{"formula": "TiN", "sg": "P63/mmc", "xc": "PBE", "wavenumber of the lowest-lying optical phonon at the Brillouin zone centre (negative if imaginary) [cm^-1]": 232.7}
{"formula": "titanium monosulphide", "sg": "P-6m2", "xc": "PBEsol", "wavenumber of the lowest-lying optical phonon at the Brillouin zone centre (negative if imaginary) [cm^-1]": 345.7}
{"formula": "NbWVSi₆", "sg": "Fmm2", "xc": "MACE-MPA-0 (machine-learned potential)", "wavenumber of the lowest-lying optical phonon at the Brillouin zone centre (negative if imaginary) [cm^-1]": 133.6}
{"formula": "CsRb", "sg": "P4/mmm", "case": "-3.6% equibiaxial strain in (001), other strain components zero", "xc": "PBE", "wavenumber of the lowest-lying optical phonon at the Brillouin zone centre (negative if imaginary) [cm^-1]": 38.78}
{"formula": "SiGe", "sg": "R-3m", "case": "biaxial ε∥ = -0.5%, (11-20) plane", "xc": "GFN1-xTB (tight binding)", "wavenumber of the lowest-lying optical phonon at the Brillouin zone centre (negative if imaginary) [cm^-1]": 63.60}
{"formula": "Cu₃Al", "sg": "P4/mmm", "case": "[001] axis strained by -4.5%, remaining dimensions unchanged", "xc": "PBE", "wavenumber of the lowest-lying optical phonon at the Brillouin zone centre (negative if imaginary) [cm^-1]": 163.4}
{"formula": "MoSi2-type OsAl₂", "case": "+1.6% equibiaxial strain in (001), other strain components zero", "xc": "PET-OMAD-S (machine-learned potential)", "wavenumber of the lowest-lying optical phonon at the Brillouin zone centre (negative if imaginary) [cm^-1]": 231.8}
{"formula": "TaWRu2Co2", "sg": "Imm2", "xc": "PET-OMat-S (machine-learned potential)", "wavenumber of the lowest-lying optical phonon at the Brillouin zone centre (negative if imaginary) [cm^-1]": -99.45}
{"formula": "In₃AlO₆", "sg": "R3", "xc": "SevenNet-0 (machine-learned potential)", "wavenumber of the lowest-lying optical phonon at the Brillouin zone centre (negative if imaginary) [cm^-1]": 123.3}
{"formula": "K₂CdZnBi₂", "sg": "P-6m2", "xc": "PBEsol", "wavenumber of the lowest-lying optical phonon at the Brillouin zone centre (negative if imaginary) [cm^-1]": -29.33}
{"formula": "AsSbSeTe2", "sg": "Cm", "xc": "PET-OMat-S (machine-learned potential)", "remark": "doubtful: it relaxed to a cell whose proportions differ from the given one's by over 8%", "wavenumber of the lowest-lying optical phonon at the Brillouin zone centre (negative if imaginary) [cm^-1]": 36.95}
{"formula": "hafnium zirconate", "sg": "P-4m2", "case": "+4.5% [001]/[110] shear strain", "xc": "PBEsol", "wavenumber of the lowest-lying optical phonon at the Brillouin zone centre (negative if imaginary) [cm^-1]": 104.3}
{"formula": "PbCdTe₂", "sg": "Pmn2₁", "xc": "PBEsol", "wavenumber of the lowest-lying optical phonon at the Brillouin zone centre (negative if imaginary) [cm^-1]": 23.42}
{"formula": "TiSe₂O₆", "sg": "P2₁/c", "xc": "PBE", "wavenumber of the lowest-lying optical phonon at the Brillouin zone centre (negative if imaginary) [cm^-1]": 26.41}
{"formula": "Ca₂LaCP", "sg": "P4mm", "xc": "PET-OMAD-S (machine-learned potential)", "wavenumber of the lowest-lying optical phonon at the Brillouin zone centre (negative if imaginary) [cm^-1]": 76.06}
{"formula": "Mn3Co2O5", "sg": "R-3m", "xc": "CHGNet 0.3.0 (machine-learned potential)", "wavenumber of the lowest-lying optical phonon at the Brillouin zone centre (negative if imaginary) [cm^-1]": 58.81}
{"formula": "CoAl₃", "sg": "Pm-3m", "case": "+1.5% uniaxial deformation along [111]", "xc": "MEAM (force field)", "wavenumber of the lowest-lying optical phonon at the Brillouin zone centre (negative if imaginary) [cm^-1]": 178.3}
{"formula": "alpha-Ti", "sg": "P63/mmc", "xc": "PBEsol", "wavenumber of the lowest-lying optical phonon at the Brillouin zone centre (negative if imaginary) [cm^-1]": 129.1}
{"formula": "Al5GaP6", "sg": "P31m", "xc": "GFN1-xTB (tight binding)", "wavenumber of the lowest-lying optical phonon at the Brillouin zone centre (negative if imaginary) [cm^-1]": 87.67}
{"formula": "LaLuSe3", "sg": "P21/m", "xc": "PBE", "wavenumber of the lowest-lying optical phonon at the Brillouin zone centre (negative if imaginary) [cm^-1]": 38.65}
{"formula": "ScCu₂PS₂", "sg": "I4/mmm", "xc": "MACE-MPA-0 (machine-learned potential)", "wavenumber of the lowest-lying optical phonon at the Brillouin zone centre (negative if imaginary) [cm^-1]": 17.05}
{"formula": "thortveitite-type indium digermanate", "case": "-0.5% uniaxial deformation along [001]", "xc": "PBEsol", "wavenumber of the lowest-lying optical phonon at the Brillouin zone centre (negative if imaginary) [cm^-1]": -66.54}
{"formula": "ZnGaAlSe4", "sg": "I-4", "xc": "PBEsol", "wavenumber of the lowest-lying optical phonon at the Brillouin zone centre (negative if imaginary) [cm^-1]": 78.51, "orientationally averaged electronic relative permittivity εr,∞": 7.249, "direction-averaged n(0)": 2.692, "ne − no": 0.026}
{"formula": "GaSbSe2Te", "sg": "R3m", "xc": "PBE+D3(BJ)", "wavenumber of the lowest-lying optical phonon at the Brillouin zone centre (negative if imaginary) [cm^-1]": 39.58}
{"formula": "LaBO3", "sg": "Pnma", "case": "at 3 GPa", "xc": "PBEsol", "wavenumber of the lowest-lying optical phonon at the Brillouin zone centre (negative if imaginary) [cm^-1]": 105.8}
{"formula": "InAlSb2", "sg": "P-4m2", "case": "-2.25% biaxial strain in the (001) plane", "xc": "PBE", "wavenumber of the lowest-lying optical phonon at the Brillouin zone centre (negative if imaginary) [cm^-1]": 58.11}
{"formula": "HfF₂I₂", "sg": "Cmmm", "case": "at 1 gigapascals", "xc": "PBE+D3(BJ)", "wavenumber of the lowest-lying optical phonon at the Brillouin zone centre (negative if imaginary) [cm^-1]": 36.86}
{"formula": "Zn₂SeTe", "sg": "R3m", "xc": "r²SCAN", "wavenumber of the lowest-lying optical phonon at the Brillouin zone centre (negative if imaginary) [cm^-1]": 48.71}
{"formula": "Mg5Se2Te3", "sg": "C2/m", "case": "+1.12% shear strain between [100] and [010]", "xc": "PBE", "wavenumber of the lowest-lying optical phonon at the Brillouin zone centre (negative if imaginary) [cm^-1]": 37.60}
{"formula": "niobium monoarsenide", "sg": "I4₁md", "xc": "rev-vdW-DF2", "wavenumber of the lowest-lying optical phonon at the Brillouin zone centre (negative if imaginary) [cm^-1]": 144.4}
{"formula": "CdI2-type magnesium diiodide", "sg": "P-3m1", "case": "biaxial ε∥ = -1.2%, (0001) plane", "xc": "CHGNet 0.3.0+D3(BJ) (machine-learned potential)", "wavenumber of the lowest-lying optical phonon at the Brillouin zone centre (negative if imaginary) [cm^-1]": 64.91}
{"formula": "K₂Na₂PBr", "sg": "P4mm", "xc": "LDA", "wavenumber of the lowest-lying optical phonon at the Brillouin zone centre (negative if imaginary) [cm^-1]": 63.54}